DFT results

Formula; Space group; Theory; ρλ figure of merit along the worst transport axis [×10⁻¹⁶ Ω m²]
intermetallic In6SnBi4; P-6m2, hexagonal; r2SCAN+rVV10; 24.9